Simulation summary

clean α-Al2O3(0001) slab, C atom (bonded to O and S, and to O of the surface) of intact adsorbed COS, surface coverage 0.73 nm⁻² by HSE06 ΔSCF on r2SCAN+rVV10 geometries (remark: its lab check passed, but had no case like this; less sure, as electrons probably drifted into a level that the hole pulls down) → E_B(C 1s) (adsorbate-free surface E_vac = 0, calibrated to one experimental line) 294.84 eV
fluorinated monoclinic HfO2(-111), with 18.3 F per nm², C atom (bonded to 2 C and 2 Co) of intact adsorbed dicobalt hexacarbonyl tert-butylacetylene, coverage 0.76 per nm² by r2SCAN ΔSCF on r2SCAN+rVV10 geometries (remark: its lab check passed, but had no case like this; the surface is metastable, as it has a lower form; a bond of the surface opens; less sure, as electrons probably drifted into a level that the hole pulls down) → E_B(C 1s) (adsorbate-free surface E_vac = 0, calibrated to one experimental line) 290.47 eV
Si(100)-(2×1), with one NH2 and one H on each dimer, and every NH2 on the same side of the row, C atom (in CH2O2; bonded to H and 2 O, and to Si of the surface) of reacted HCOOH (inserted into a surface Si-Si bond), coverage 0.85 per nm² by r2SCAN ΔSCF on r2SCAN+rVV10 geometries (remark: other products may be lower) → E_B(C 1s) (adsorbate-free surface E_vac = 0, calibrated to one experimental line) 291.33 eV
bare anatase-phase TiO2 (101) substrate, C atom (in C6H14N; bonded to H, N and 2 C; C-N 1.48 Å, C-C 1.53 Å) of the adsorbed product of the step SiH3* → SiH2* + H* (earlier: SiH3(NiPr2) dissociates at its bond to NiPr2), surface coverage 0.86 nm⁻² by PBEsol ΔSCF on r2SCAN+rVV10 geometries (remark: its lab check passed, but had no case like this; the product may have lower forms) → E_B(C 1s) (adsorbate-free surface E_vac = 0, calibrated to one experimental line) 290.44 eV
a-SiO2 with F coverage of 4.1 nm⁻², C atom (bonded to 3 H and C) of intact adsorbed BuNH2, surface coverage 0.69 nm⁻² by PBEsol ΔSCF on r2SCAN+rVV10 geometries (remark: its lab check passed, but had no case like this; one small patch, and a learned potential made the glass; the surface is metastable, as it has a lower form) → E_B(C 1s) (adsorbate-free surface E_vac = 0, calibrated to one experimental line) 290.76 eV
Ru(0001)-(1×1)-H with H in all fcc hollows, C atom (bonded to N and 3 C; one of 2 alike) of intact adsorbed SiH2(NHtBu)2, surface coverage 0.63 nm⁻² by RPBE ΔSCF on r2SCAN+rVV10 geometries (remark: its lab check passed, but had no case like this; at best metastable, as a reacted form is lower; a charge-transfer final state, so the main line may lie higher) → E_B(C 1s) (E_F = 0, calibrated to one experimental line) 286.02 eV
bare Si0.5Ge0.5(100) in the p(2×2) buckled-dimer reconstruction, C atom (bonded to 3 H and Al; one of 2 alike) of intact adsorbed AlMe2Cl, surface coverage 0.82 nm⁻² by HSE06 ΔSCF on r2SCAN+rVV10 geometries (remark: its lab check passed, but had no case like this; one random arrangement of the alloy; at best metastable, as a reacted form is lower) → E_B(C 1s) (adsorbate-free surface E_vac = 0, calibrated to one experimental line) 288.30 eV
β-Si3N4 (0001) with surface densities of 6.0 nm⁻² for NH2 and 6.0 nm⁻² for NH, C atom (in C5H5Ni; bonded to H and 2 C; one of 3 alike) of the adsorbed product of the step N-H* + NiCp2 → N-Ni(C5H5)* + CpH, surface coverage 0.67 nm⁻² by PBEsol ΔSCF on r2SCAN+rVV10 geometries (remark: its lab check passed, but had no case like this; the product may have lower forms) → E_B(C 1s) (adsorbate-free surface E_vac = 0, calibrated to one experimental line) 287.18 eV